Simulation summary

| Crystal | Symmetry | Theory | Result |
|---|---|---|---|
| RbIn(SeO<sub>4</sub>)<sub>2</sub> | R-3, #148 | r2SCAN | m<sub>e</sub>* (∥ ab) 0.51 m₀; effective electron mass in the c direction 0.77 m₀ |
| sodium lithium plutonium chloride NaLiPuCl<sub>5</sub> | C2/c, #15 | r2SCAN+rVV10 | effective electron mass in the c direction 6.0 m₀ |
| lanthanum silver indium sulfide La<sub>2</sub>AgInS<sub>5</sub> | Cmc2<sub>1</sub>, #36 | r2SCAN | conduction-band effective mass along a 0.40 m₀; effective electron mass in the c direction 0.48 m₀; electron m* (∥ b) 0.98 m₀ |
| C<sub>4</sub>H<sub>3</sub>Cl<sub>2</sub>NS | P2<sub>1</sub>/c, #14 | r2SCAN+rVV10 | effective electron mass at 5° to the ab-plane normal 0.95 m₀; effective electron mass at 5° to the a direction 2.9 m₀ |